We ran hybrid DFT (HSE06) on the complex formed by Cl incorporated on the O sublattice and the O self-interstitial (Cl_O–O_i) in baddeleyite (ZrO2) (charge -2, spin 1/2, on the O site with 3 Zr at a mean 2.09 Å, about C1 symmetry, nucleus: Zr with 7 O at 2.05 to 2.21 Å, 3.38 Å from the atom with the most spin) (remark: not checked against measurements) and found that its quadrupolar coupling constant of ⁹¹Zr is -28.3 MHz and its electric field gradient asymmetry parameter is 0.49.
We ran DD-PBE0 on HSE06 geometries on the complex formed by Si incorporated on the Hf sublattice and Ta incorporated on the Hf sublattice (Si_Hf–Ta_Hf) in Hf1 O4 Zr1 [Pc, No. 7] (polar orthorhombic phase, Hf and Zr in alternate (001) planes, charge 0, spin 1/2, about C1 symmetry, nucleus: Zr with 7 O at 2.06 to 2.26 Å, 3.35 Å from the atom with the most spin) (remark: not checked against measurements; this charge is never the stable one; the sign means little, as η is near 1) and found that its quadrupolar coupling constant of ⁹¹Zr is -19.8 MHz.